First-principles data

Within PBEsol+DMFT, Ir substituting for Fe in Fe3Ge (Pm-3m) (1 in 24) is found to have a largest lasting moment of a d shell in the paramagnet of 1.905 μB and a largest instantaneous moment of a d shell of 2.385 μB.

the NiAlNO (100) surface (#129) (5.3 Å thick layer) was studied in PBEsol+DMFT, where its largest lasting moment of a d shell in the paramagnet equals 0.265 μB, its largest instantaneous moment of a d shell equals 1.186 μB and its mass enhancement of the quasiparticles equals 1.469.

FePt (C2/m) was studied in PBEsol+DMFT, where its largest lasting moment of a d shell in the paramagnet equals 2.507 μB and its largest instantaneous moment of a d shell equals 2.774 μB.

Within PBEsol+DMFT, the point defect Mo_Al in Rh2O3(II)-type aluminum(III) oxide (6.25% Mo-doped) is found to have a largest lasting moment of a d shell in the paramagnet of 2.778 μB and a largest instantaneous moment of a d shell of 2.940 μB.

Within PBEsol+DMFT, the point defect W_Ta in trirutile Ta2VO6 (substitution level 1/8) (remark: not the ground state) is found to have a largest lasting moment of a d shell in the paramagnet of 2.897 μB and a largest instantaneous moment of a d shell of 3.011 μB.

Within PBEsol+DMFT, the neutral point defect Mn_Mg in MgMn2Te4 (#141) (calculated in a cell of 28 atoms) is found to have a largest lasting moment of a d shell in the paramagnet of 4.069 μB and a largest instantaneous moment of a d shell of 4.150 μB.

Within PBEsol+DMFT, the TbNiAl2 (001) surface (#63) (3.4 Å thick layer) is found to have a largest lasting moment of a d shell in the paramagnet of 0.057 μB, a largest instantaneous moment of a d shell of 0.991 μB and a mass enhancement of the quasiparticles of 1.061.

Within PBEsol+DMFT, the neutral point defect v_Ni (next to 8 Cu and 4 Ni) in Ni3Cu4 (#139) (calculated in a cell of 35 atoms) is found to have a largest lasting moment of a d shell in the paramagnet of 0.267 μB and a largest instantaneous moment of a d shell of 1.011 μB.

The neutral point defect v_S in manganese(II) fluorosulfate (MnS2O6F2) (#147) (calculated in a cell of 33 atoms) was studied in PBEsol+DMFT, where its largest lasting moment of a d shell in the paramagnet equals 3.312 μB and its largest instantaneous moment of a d shell equals 3.489 μB.

Within PBEsol+DMFT, HfMoNb (#129) is found to have a largest lasting moment of a d shell in the paramagnet of 0.139 μB, a largest instantaneous moment of a d shell of 1.734 μB and a mass enhancement of the quasiparticles of 1.077.

Within PBEsol+DMFT, the point defect Ta_Zr in ZrPdSi (#62) (substitution level 1/8) is found to have a largest lasting moment of a d shell in the paramagnet of 0.020 μB and a largest instantaneous moment of a d shell of 0.798 μB.

Within PBEsol+DMFT, Cd substituting for In in InSnVBr6 (P312) (1 in 6) is found to have a largest lasting moment of a d shell in the paramagnet of 2.669 μB and a largest instantaneous moment of a d shell of 2.868 μB.

Within PBEsol+DMFT, Cl substituting for F (site 1 of 5) in NaZr2TiF11 (C2/m) (1 in 22) is found to have a largest lasting moment of a d shell in the paramagnet of 1.964 μB and a largest instantaneous moment of a d shell of 2.036 μB.

CrFe2Al (P4/mmm) was studied in PBEsol+DMFT, where its largest lasting moment of a d shell in the paramagnet equals 0.516 μB, its largest instantaneous moment of a d shell equals 2.040 μB and its mass enhancement of the quasiparticles equals 1.560.

Within PBEsol+DMFT, the NiBiO4 (110) surface (#109) (4.7 Å thick layer) is found to have a largest lasting moment of a d shell in the paramagnet of 0.967 μB and a largest instantaneous moment of a d shell of 1.370 μB.

The (110) surface of Ti2MnFe (P4/mmm) (6.2 Å film) was studied in PBEsol+DMFT, where its largest lasting moment of a d shell in the paramagnet equals 1.899 μB, its largest instantaneous moment of a d shell equals 2.612 μB and its mass enhancement of the quasiparticles equals 2.379.

the Hf2MnB2 (101) surface (#127) (5.8 Å thick layer) was studied in PBEsol+DMFT, where its largest lasting moment of a d shell in the paramagnet equals 3.090 μB and its largest instantaneous moment of a d shell equals 3.366 μB.

The point defect Zn_Co (4-fold site) in Fe2P-type dicobalt phosphide (substitution level 1/18) was studied in PBEsol+DMFT, where its largest lasting moment of a d shell in the paramagnet equals 0.542 μB and its largest instantaneous moment of a d shell equals 1.478 μB.

Within PBEsol+DMFT, CoCu2Al3 (#156) is found to have a largest lasting moment of a d shell in the paramagnet of 0.330 μB, a largest instantaneous moment of a d shell of 1.389 μB and a mass enhancement of the quasiparticles of 1.415.

Zn substituting for Al in MgTi2Ir2Co2Al (P-4m2) (1 in 4) was studied in PBEsol+DMFT, where its largest lasting moment of a d shell in the paramagnet equals 0.422 μB and its largest instantaneous moment of a d shell equals 1.577 μB.

Within PBEsol+DMFT, the SrRh2Sn2 (100) surface (#139) (4.4 Å thick layer) is found to have a largest lasting moment of a d shell in the paramagnet of 0.084 μB, a largest instantaneous moment of a d shell of 1.121 μB and a mass enhancement of the quasiparticles of 1.105.

the MnPbTeO6 (11-20) surface (#149) (7.7 Å thick layer) was studied in PBEsol+DMFT (remark: not the ground state), where its largest lasting moment of a d shell in the paramagnet equals 2.945 μB and its largest instantaneous moment of a d shell equals 3.132 μB.

Y3Fe4Ga4 (#121) was studied in PBEsol+DMFT, where its largest lasting moment of a d shell in the paramagnet equals 0.927 μB and its largest instantaneous moment of a d shell equals 1.997 μB.

Within PBEsol+DMFT, MnNi6Al (#123) is found to have a largest lasting moment of a d shell in the paramagnet of 3.411 μB and a largest instantaneous moment of a d shell of 3.607 μB.